Computed values

bare Si(100), with buckled dimers (p(2×2)), band of the N-C stretch of CH2 bonded to C and N (mixed with the N-C stretch of CH3 bonded to N; the higher in wavenumber of 2 such; 2 modes per cell) at the reacting site after the step Hf(NEtMe)4 → Hf(NEtMe)3* + NEtMe*, 1.2 nm² cell by r2SCAN+rVV10 (remark: the product may have lower forms) → mean length of the stretching bonds 1.454 Å, Cartesian force constant between the bond's two atoms (along the bond) 18.9 eV/Å², share of the named motion in the band 28 %
amorphous Si3N4 with 4.3 F and 4.3 NH per nm², band of the N-H stretch of weakly hydrogen-bonded NH bonded to two Si (one mode per cell), in-plane cell area of 1.2 nm² by PBEsol (remark: one small patch, and a learned potential made the glass) → mean length of the stretching bonds 1.023 Å
(101) surface of α-cristobalite SiO₂ with 4.9 Q³ silanols/nm², band of the O-H stretch of OH bonded to Si (4 modes per cell), in-plane cell area of 1.6 nm² by HSE06-D3(BJ) → mean length of the stretching bonds 0.960 Å
hydroxylated (-111) surface of monoclinic HfO₂ with 2.3 terminal OH/nm² and 2.3 bridging OH/nm², band of the Zn-O stretch of O bonded to two Hf and Zn (mixed with the motion of the slab's own bonds; 2 modes per cell) at the reacting site after the step O-H* + ZnEt2 → O-ZnEt* + C2H6, in-plane cell area of 1.3 nm² by r2SCAN+rVV10 (remark: the product may have lower forms) → mean length of the stretching bonds 1.885 Å, Cartesian force constant between the bond's two atoms (along the bond) 10.1 eV/Å²
(0001)-oriented α-Al₂O₃ with a hydroxylated surface (15.3 bridging OH sites/nm²), band of the O-H stretch of OH bonded to two Al (the higher in wavenumber of 2 such; 3 modes per cell) at the reacting site before the step O-H* + SiMe3Cl → O-SiMe3* + HCl, in-plane cell area of 1.4 nm² by PBEsol → mean length of the stretching bonds 0.968 Å
a-Si₂N₂O with 1.7 NH₂, 3.4 OH and 3.4 NH surface sites per nm², band of the N-H stretch of hydrogen-bonded NH bonded to two Si (mixed with the O-H stretch of hydrogen-bonded OH bonded to Si; the higher in wavenumber of 2 such; one mode per cell), in-plane cell area of 1.2 nm² by r2SCAN+rVV10 (remark: one small patch, and a learned potential made the glass) → mean length of the stretching bonds 1.009 Å, Cartesian force constant between the bond's two atoms (along the bond) 42.1 eV/Å², share of the named motion in the band 64 %, hydrogen-bond length from H to O 2.03 Å
AlN(10-10) with NH₂ and H coadsorbed one per site on all first-layer Al and N atoms respectively, band of the Si-N stretch of NH bonded to Al and Si (mixed with the skeletal bend at Si bonded to three C and N; bend of NH bonded to three Al; one mode per cell) at the reacting site after the step N-H* + SiMe3(NMe2) → N-SiMe3* + HNMe2, in-plane cell area of 0.9 nm² by PBEsol (remark: the product may have lower forms) → mean length of the stretching bonds 1.746 Å
hydroxylated β-Ga₂O₃(010) bearing 5.8 terminal OH and 5.8 μ-OH per nm², band of the Ga-O stretch of OH bonded to Ga (the 3rd highest in wavenumber of 3 such; 2 modes per cell), in-plane cell area of 1.4 nm² by r2SCAN+rVV10 → mean length of the stretching bonds 1.900 Å
H-terminated Ge(100)-(2×1) (one H per dimer atom), band of the antisymmetric C-H stretch of CH2 bonded to C and N (2 modes per cell) at the reacting site after the step Ge-H* + Hf(NEtMe)4 → Ge-Hf(NEtMe)3* + HNEtMe, in-plane cell area of 1.3 nm² by PBEsol (remark: the product may have lower forms) → mean length of the stretching bonds 1.114 Å